Calculated properties

PdPtZr6 [Pm-3, No. 200], neutral vacancy on the platinum sublattice (V_Pt), 32-atom supercell, elemental reference states
functional: HSE06
remark: doubtful: it includes the strain energy of another functional's geometry
formation enthalpy: 5.3 eV

AuCo2S4 [I41/amd, No. 141], neutral vacancy on the gold sublattice (V_Au), 28-atom supercell, elemental reference states
functional: r2SCAN
formation enthalpy: 0.9 eV

NiAs-type MgSe [P63/mmc, No. 194], neutral vacancy on the magnesium sublattice (V_Mg), Se-rich environment, 36 atoms per supercell
functional: HSE06
remark: doubtful: it includes the strain energy of another functional's geometry
formation enthalpy: 2.4 eV

HfSe2Te2Zr [P-3m1, No. 164], neutral vacancy on the zirconium sublattice (V_Zr), 48-atom supercell, elemental reference states
functional: LDA
remark: doubtful: it includes the strain energy of another functional's geometry
formation enthalpy: 4.9 eV

Pb5S4Te [Immm, No. 71], neutral vacancy on the lead sublattice (V_Pb) (site 1 of 3), 30-atom supercell, elemental reference states
functional: HSE06
remark: doubtful: it includes the strain energy of another functional's geometry
formation enthalpy: 2.4 eV

Sr2CaWN4 [Pmn21], neutral Ca-on-W antisite, 32-atom cell, from the pure elements
functional: AM05
remark: doubtful: it includes the strain energy of another functional's geometry
formation enthalpy: 8.5 eV

Cu3TaZn2 [P4/mmm, No. 123], neutral zinc-on-copper antisite defect (Zn_Cu) (13-fold site), 24-atom supercell, elemental reference states
functional: MACE-MPA-0 (machine-learned potential)
formation enthalpy: 0.0 eV

MoNbSeTe3 [P3m1, No. 156], neutral molybdenum-on-selenium antisite defect (Mo_Se), 24-atom supercell, elemental reference states
functional: PBEsol
remark: doubtful: it includes the strain energy of another functional's geometry
formation enthalpy: 4.5 eV

Fe2Ge2Th [I4/mmm, No. 139], neutral vacancy on the thorium sublattice (V_Th), 25-atom supercell, elemental reference states
functional: r2SCAN
remark: doubtful: it includes the strain energy of another functional's geometry
formation enthalpy: 4.9 eV

CaMnSb2 [P4/nmm, No. 129], neutral vacancy on the antimony sublattice (V_Sb) (8-fold site), 32-atom supercell, elemental reference states
functional: r2SCAN
remark: not the ground state; doubtful
formation enthalpy: 1.0 eV

OPb3Zr5 [P63/mcm, No. 193], neutral lead-on-zirconium antisite defect (Pb_Zr) (17-fold site), 36-atom supercell, elemental reference states
functional: SevenNet-0 (machine-learned potential)
formation enthalpy: 1.9 eV

AuCo3Sb12 [R-3, No. 148], neutral cobalt-on-antimony antisite defect (Co_Sb) (next to 2 Co), 32-atom supercell, elemental reference states
functional: PBEsol
formation enthalpy: 2.2 eV

Cd2S2SeZn [P3m1, No. 156], neutral vacancy on the cadmium sublattice (V_Cd) (next to 1 S and 3 Se), 24-atom supercell, elemental reference states
functional: PBEsol
remark: doubtful
formation enthalpy: 2.9 eV

LaInOSe2 [Aem2], neutral Se vacancy (next to 1 In), 30-atom cell, from the pure elements
functional: r2SCAN+D4
remark: doubtful: it includes the strain energy of another functional's geometry
formation enthalpy: 1.8 eV

HfSSe3Zr [P-3m1, No. 164], neutral zirconium-on-hafnium antisite defect (Zr_Hf), 48-atom supercell, elemental reference states
functional: r2SCAN+D3(BJ)
formation enthalpy: 0.0 eV

SrCa2Ga2 [P4/mbm], neutral Ca-on-Sr antisite, 30-atom cell, from the pure elements
functional: HSE06
remark: doubtful: it includes the strain energy of another functional's geometry
formation enthalpy: -0.2 eV

AuSbTl [Pna21, No. 33], neutral vacancy on the thallium sublattice (V_Tl) (site 2 of 2), 24-atom supercell, elemental reference states
functional: PBEsol
formation enthalpy: 0.8 eV

Au12CuIn3 [Amm2], neutral In vacancy (site 2 of 2), 32-atom cell, from the pure elements
functional: vdW-DF3-opt1
remark: doubtful: it includes the strain energy of another functional's geometry
formation enthalpy: 1.3 eV

La6SbSn [P4/mmm, No. 123], neutral vacancy on the antimony sublattice (V_Sb), 32-atom supercell, elemental reference states
functional: HSE06
remark: doubtful: it includes the strain energy of another functional's geometry
formation enthalpy: 4.2 eV

GaLa3Zn2 [Cmmm, No. 65], neutral vacancy on the gallium sublattice (V_Ga), 24-atom supercell, elemental reference states
functional: HSE06
remark: doubtful: it includes the strain energy of another functional's geometry
formation enthalpy: 1.6 eV

MgNiPdSc [F-43m, No. 216], neutral palladium-on-nickel antisite defect (Pd_Ni), 32-atom supercell, elemental reference states
functional: GAM
formation enthalpy: -0.9 eV

Ge7Hf10 [P-31m, No. 162], neutral vacancy on the hafnium sublattice (V_Hf) (site 3 of 3), Ge-rich environment, 34 atoms per supercell
functional: BEEF-vdW
remark: doubtful: it includes the strain energy of another functional's geometry
formation enthalpy: 1.7 eV

BaPdTe [P-6m2, No. 187], neutral vacancy on the tellurium sublattice (V_Te) (site 2 of 2), 36-atom supercell, elemental reference states
functional: SevenNet-0 (machine-learned potential)
formation enthalpy: 2.8 eV

CoIr4 [C2/m, No. 12], neutral carbon interstitial (C_i), Co-rich environment, 30 atoms per supercell
functional: r2SCAN
formation enthalpy: 1.8 eV

MoSi4TiW2 [Pmm2, No. 25], neutral vacancy on the titanium sublattice (V_Ti) (next to 6 Si, 2 Ti and 4 W), 32-atom supercell, elemental reference states
functional: HSE06
remark: doubtful: it includes the strain energy of another functional's geometry
formation enthalpy: 2.2 eV

BiLa2Pd2 [P4/mbm, No. 127], neutral vacancy on the lanthanum sublattice (V_La), 30-atom supercell, elemental reference states
functional: PBEsol
formation enthalpy: 3.4 eV

C8Nb3TaTi4 [C2/m, No. 12], neutral tantalum-on-titanium antisite defect (Ta_Ti) (site 1 of 2), 48-atom supercell, elemental reference states
functional: PET-OMat-S (machine-learned potential)
formation enthalpy: 0.4 eV

Fe4Ni5Pt3 [P4/mmm, No. 123], neutral vacancy on the nickel sublattice (V_Ni) (next to 4 Fe, 4 Ni and 4 Pt), 48-atom supercell, elemental reference states
functional: MACE-MPA-0 (machine-learned potential)
formation enthalpy: 1.5 eV

CdSSe4Zn4 [I-4m2, No. 119], neutral interstitial sulfur (S_i), 30-atom supercell, elemental reference states
functional: r2SCAN+D4
remark: doubtful: it includes the strain energy of another functional's geometry
formation enthalpy: 1.3 eV

Ta3W3B4 [C2], neutral B vacancy (site 3 of 3), 30-atom cell, from the pure elements
functional: r2SCAN
formation enthalpy: 2.3 eV

PdZn3 [C2/m], neutral Zn vacancy (site 3 of 3), 32-atom cell, Pd-rich
functional: PET-MAD-S 1.6 (machine-learned potential)
formation enthalpy: 0.2 eV

double perovskite La2LiO6Re, neutral lithium-on-lanthanum antisite defect (Li_La), 40-atom supercell, elemental reference states
functional: MS0
remark: doubtful: it includes the strain energy of another functional's geometry
formation enthalpy: 3.9 eV